First-principles data

Task: estimate the CCSD(T)//ωB97X-D3(BJ) result for gaseous ZnEt(OH) (name: ethyl(hydroxo)zinc) (remark: not checked against measurements).
Answer: vertical ionization energy 10.07 eV and adiabatic ionization energy 9.41 eV

Task: estimate the B2GP-PLYP-D3(BJ)//ωB97X-D3(BJ) result for gaseous Se(NH2)2 (name: diamidoselenium) (remark: not checked against measurements).
Answer: vertical ionization energy 8.85 eV and adiabatic ionization energy 7.98 eV

Task: estimate the PBE0-D3(BJ)//ωB97X-D3(BJ) result for gaseous TeMe(SiH3) (name: methyl(silyl)tellurium) (remark: not checked against measurements).
Answer: vertical ionization energy 8.12 eV, adiabatic ionization energy 7.95 eV, adiabatic electron affinity (the anion is in loosely held pieces) 0.24 eV and anion vertical detachment energy (the anion is in loosely held pieces) 2.36 eV

Task: estimate the ωB97M-V//ωB97X-D3(BJ) result for gaseous NiCl2(PH3) (name: dichloro(phosphine)nickel) (remark: not checked against measurements; spin-contaminated).
Answer: vertical ionization energy 9.82 eV

Q: What does B2GP-PLYP-D3(BJ)//ωB97X-D3(BJ) give for gaseous SiHF (name: fluorosilylene)?
A: The vertical ionization energy is 9.59 eV, the adiabatic ionization energy is 9.32 eV and the adiabatic electron affinity is 0.68 eV.

Q: What does B2GP-PLYP-D3(BJ)//ωB97X-D3(BJ) give for gaseous Ni(OAc) (name: (acetato)nickel) (remark: not checked against measurements)?
A: The vertical ionization energy is 8.57 eV and the adiabatic ionization energy is 8.39 eV.

Q: What does ωB97M-V//ωB97X-D3(BJ) give for gaseous SiCl2(AsH3) (name: (arsine)dichlorosilicon) (remark: not checked against measurements)?
A: The vertical ionization energy is 8.69 eV, the adiabatic ionization energy is 8.00 eV, the adiabatic electron affinity (the anion is in loosely held pieces) is 1.10 eV and the anion vertical detachment energy (the anion is in loosely held pieces) is 1.42 eV.

Task: estimate the ωB97M-V//ωB97X-D3(BJ) result for gaseous CHI (name: iodomethylene) (remark: a ground state's spin is unsure).
Answer: vertical ionization energy 9.13 eV and adiabatic ionization energy 8.63 eV

Q: What does B2GP-PLYP-D3(BJ)//ωB97X-D3(BJ) give for gaseous AsBr2 (name: arsenic dibromide) (remark: not checked against measurements)?
A: The vertical ionization energy is 8.42 eV, the adiabatic ionization energy is 8.35 eV and the vertical electron affinity is 1.62 eV.

Q: What does ωB97M-V//ωB97X-D3(BJ) give for gaseous MePO3H2 (name: methylphosphonic acid)?
A: The vertical ionization energy is 10.99 eV.

Q: What does PBE0-D3(BJ)//ωB97X-D3(BJ) give for gaseous BiMe (name: methylbismuth) (remark: not checked against measurements)?
A: The vertical ionization energy is 7.53 eV, the vertical electron affinity is 0.94 eV, the adiabatic electron affinity is 1.02 eV and the anion vertical detachment energy is 0.99 eV.

Task: estimate the CCSD(T)//ωB97X-D3(BJ) result for gaseous NbFCl (name: chlorofluoroniobium) (remark: not checked against measurements).
Answer: vertical ionization energy 8.32 eV, adiabatic ionization energy 8.17 eV and vertical electron affinity 1.16 eV

Task: estimate the PBE0-D3(BJ)//ωB97X-D3(BJ) result for gaseous HfF4(AsH3) (name: (arsine)tetrafluorohafnium) (remark: not checked against measurements).
Answer: vertical ionization energy 11.30 eV, adiabatic ionization energy (the cation is in loosely held pieces) 9.57 eV, adiabatic electron affinity 0.42 eV and anion vertical detachment energy 1.62 eV

Task: estimate the B2GP-PLYP-D3(BJ)//ωB97X-D3(BJ) result for gaseous Mo(NtBu)Me2 (name: (tert-butylimido)dimethylmolybdenum) (remark: not checked against measurements; spin-contaminated).
Answer: vertical ionization energy 7.77 eV

Task: estimate the r2SCAN-D4//ωB97X-D3(BJ) result for gaseous SnCl2Br (name: bromodichlorotin) (remark: not checked against measurements).
Answer: vertical ionization energy 9.38 eV, adiabatic ionization energy 8.62 eV, vertical electron affinity 3.18 eV, adiabatic electron affinity 3.94 eV and anion vertical detachment energy 4.29 eV

Task: estimate the B2GP-PLYP-D3(BJ)//ωB97X-D3(BJ) result for gaseous AsH2 (name: arsenic dihydride) (remark: not checked against measurements).
Answer: vertical ionization energy 9.34 eV, vertical electron affinity 1.11 eV, adiabatic electron affinity 1.13 eV and anion vertical detachment energy 1.11 eV

Q: What does ωB97M-V//ωB97X-D3(BJ) give for gaseous Mo(PhEt)(CO)2 (name: dicarbonyl(ethylbenzene)molybdenum) (remark: not checked against measurements)?
A: The vertical ionization energy is 6.78 eV, the adiabatic ionization energy is 6.48 eV, the vertical electron affinity is 0.80 eV, the adiabatic electron affinity is 1.02 eV and the anion vertical detachment energy is 1.25 eV.

Q: What does ωB97M-V//ωB97X-D3(BJ) give for gaseous GeCl3(dmae) (name: trichloro(2-dimethylaminoethoxy)germane) (remark: not checked against measurements)?
A: The vertical ionization energy is 10.26 eV, the adiabatic ionization energy (the cation is rearranged) is 7.81 eV, the adiabatic electron affinity (the anion is rearranged) is 1.54 eV and the anion vertical detachment energy (the anion is rearranged) is 3.11 eV.

Task: estimate the ωB97M-V//ωB97X-D3(BJ) result for gaseous HfCl3(Me-amd) (name: trichloro(N,N'-dimethylacetamidinato)hafnium) (remark: not checked against measurements).
Answer: vertical ionization energy 8.68 eV, adiabatic ionization energy 8.29 eV, vertical electron affinity 0.02 eV, adiabatic electron affinity 0.49 eV and anion vertical detachment energy 1.63 eV

Q: What does ωB97M-V//ωB97X-D3(BJ) give for gaseous Ca(allyl)2 (name: bis(allyl)calcium) (remark: not checked against measurements)?
A: The vertical ionization energy is 7.33 eV, the adiabatic ionization energy is 6.79 eV, the adiabatic electron affinity is 0.16 eV and the anion vertical detachment energy is 0.44 eV.

Task: estimate the PBE0-D3(BJ)//ωB97X-D3(BJ) result for gaseous NiI (name: nickel monoiodide) (remark: not checked against measurements; the double hybrid and the other functionals disagree; includes a large, rough spin-orbit shift).
Answer: vertical ionization energy 8.43 eV

Q: What does ωB97M-V//ωB97X-D3(BJ) give for gaseous Al(CF3)3 (name: tris(trifluoromethyl)aluminium)?
A: The vertical ionization energy is 11.95 eV.

Q: What does B2GP-PLYP-D3(BJ)//ωB97X-D3(BJ) give for gaseous GeCl4(PMe3) (name: tetrachloro(trimethylphosphine)germanium) (remark: not checked against measurements)?
A: The vertical ionization energy is 9.44 eV, the adiabatic ionization energy (the cation is in loosely held pieces) is 7.55 eV, the vertical electron affinity is 0.60 eV, the adiabatic electron affinity is 1.68 eV and the anion vertical detachment energy is 2.74 eV.

Q: What does r2SCAN-D4//ωB97X-D3(BJ) give for gaseous YCl2(OiPr) (name: dichloro(isopropoxo)yttrium) (remark: not checked against measurements)?
A: The vertical ionization energy is 9.53 eV, the adiabatic ionization energy is 9.08 eV, the vertical electron affinity is 1.05 eV, the adiabatic electron affinity is 1.17 eV and the anion vertical detachment energy is 1.33 eV.

Task: estimate the B2GP-PLYP-D3(BJ)//ωB97X-D3(BJ) result for gaseous Rh(EtCp)(C2H4)2 (name: (ethylcyclopentadienyl)bis(ethylene)rhodium) (remark: not checked against measurements).
Answer: vertical ionization energy 7.21 eV and adiabatic ionization energy 6.85 eV

Task: estimate the r2SCAN-D4//ωB97X-D3(BJ) result for gaseous Nb(NH2)3 (name: triamidoniobium) (remark: not checked against measurements).
Answer: vertical ionization energy 6.38 eV and adiabatic ionization energy 5.63 eV

Task: estimate the ωB97M-V//ωB97X-D3(BJ) result for gaseous SnMe3(SiMe3) (name: trimethyl(trimethylsilyl)tin) (remark: not checked against measurements).
Answer: vertical ionization energy 8.41 eV and adiabatic ionization energy 7.60 eV

Q: What does B2GP-PLYP-D3(BJ)//ωB97X-D3(BJ) give for gaseous SiMeBr2 (name: dibromo(methyl)silicon) (remark: not checked against measurements)?
A: The vertical ionization energy is 8.20 eV, the adiabatic ionization energy is 7.11 eV, the vertical electron affinity is 1.42 eV, the adiabatic electron affinity is 2.33 eV and the anion vertical detachment energy is 3.06 eV.

Task: estimate the B2GP-PLYP-D3(BJ)//ωB97X-D3(BJ) result for gaseous CoO (name: cobalt monoxide) (remark: not checked against measurements; spin-contaminated).
Answer: vertical ionization energy 8.07 eV, adiabatic ionization energy 8.08 eV and vertical electron affinity 1.93 eV

Q: What does B2GP-PLYP-D3(BJ)//ωB97X-D3(BJ) give for gaseous SnCl2(OMe) (name: dichloro(methoxo)tin) (remark: not checked against measurements)?
A: The vertical ionization energy is 9.14 eV, the adiabatic ionization energy is 8.29 eV, the vertical electron affinity is 2.99 eV, the adiabatic electron affinity is 3.84 eV and the anion vertical detachment energy is 4.42 eV.

Q: What does B2GP-PLYP-D3(BJ)//ωB97X-D3(BJ) give for gaseous Zr(OiPr)2 (name: diisopropoxozirconium) (remark: not checked against measurements; a ground state's spin is unsure)?
A: The vertical ionization energy is 5.66 eV, the adiabatic ionization energy is 5.44 eV and the adiabatic electron affinity is 0.65 eV.

Q: What does CCSD(T)//ωB97X-D3(BJ) give for gaseous Ni(CO)(CNMe) (name: carbonyl(methyl isocyanide)nickel) (remark: not checked against measurements; a large triples correction)?
A: The vertical ionization energy is 6.90 eV and the adiabatic ionization energy is 6.81 eV.